MgCoGa2 (P21/c, no. 14) | TM | electronic DOS in a window of about ±0.4 eV centered on the Fermi energy 0.385 states/eV per atom